Simulation summary

WMgCd$_{2}$O$_{6}$ (P2$_{1}$/c) / SevenNet-l3i5 (machine-learned potential) / shear modulus (Hill average): 58.89 GPa / Young's modulus (Hill average): 154.1 GPa / highest zone-centre vibration of the computed cell: 758.0 cm⁻¹ / Poisson's ratio (Hill average): 0.308 / longitudinal speed of sound in a polycrystal: 5.390 km/s / transverse speed of sound in a polycrystal: 2.839 km/s
NpCs$_{2}$I$_{6}$ (Fm-3m) / HSE (remark: doubtful) / hole mass (harmonic mean over directions): 1.172 m_e
Ga5P2AsSb2 (Imm2) / PET-OMAD-S (machine-learned potential) / shear modulus (Hill average): 34.04 GPa / Young's modulus (Hill average): 86.32 GPa / Poisson's ratio (Hill average): 0.268 / Vickers hardness (empirical estimate): 5.140 GPa / longitudinal speed of sound in a polycrystal: 4.589 km/s / transverse speed of sound in a polycrystal: 2.584 km/s
ZnSe (P6$_{3}$/mmc) / rSCAN (remark: doubtful: it includes the strain energy of another functional's geometry) / energy relative to the rocksalt structure: 11.61 meV/atom
CuCoIrNb (F-43m) / r²SCAN / elastic constant C44: 122.3 GPa / Poisson's ratio (Hill average): 0.403
GaInCr$_{8}$ (P4/m), +4.5% shear strain between [110] and [001] / r²SCAN+SOC / net moment: 0.00 μB/atom
Sn$_{2}$Ta$_{2}$S$_{6}$TeSe (Cm) / r²SCAN / density of states within about 0.4 eV of the Fermi level: 0.283 states/eV per atom
Ba2BiInS5 (Cmc21) / GGA-PBEsol / energy of formation: -1.31 eV/atom
C$_{6}$H$_{4}$Br$_{2}$O$_{2}$S (Pc) / HSE06+D3 / volume: 14.3 Å³/atom
WC-type TaN, -3.6% biaxial strain in the (10-10) plane, other dimensions held / vdW-DF3-opt2 / density of states within about 0.2 eV of the Fermi level: 0.041 states/eV per atom / energy relative to the unstrained cell: 85.65 meV/atom / mean in-plane stress, positive in tension: -38.35 GPa
AlIn$_{3}$P$_{2}$Sb$_{2}$ (P-4m2) / HSE / lattice constant a: 4.317 Å / lattice constant c: 12.18 Å / density: 4.950 g/cm³ / mean distance to the nearest neighbour: 2.608 Å
Pd$_{6}$ScTe (P4/mmm) / r²SCAN / bulk modulus: 151 GPa
NbTiSi$_{2}$As$_{2}$ (P4mm) / PET-OMAD-S (machine-learned potential) / elastic constant C44: 86.59 GPa / Poisson's ratio (Hill average): 0.227 / longitudinal speed of sound in a polycrystal: 6.505 km/s / transverse speed of sound in a polycrystal: 3.867 km/s / elastic Debye temperature: 510.1 K
NdScAs (I4/mmm) / SevenNet-l3i5 (machine-learned potential) / volume: 23.8 Å³/atom
Pt$_{3}$NiO$_{8}$ (P-3m1) / LDA+U / computed band gap: 0.68 eV
CH$_{5}$NS$_{2}$ (Pc), at 4 GPa / HSE06+D3 / lattice constant a: 3.776 Å / lattice constant b: 5.186 Å / lattice constant c: 9.965 Å / density: 1.620 g/cm³ / mean distance to the nearest neighbour: 1.184 Å / mean distance from the S site to its first shell of neighbours: 1.659 Å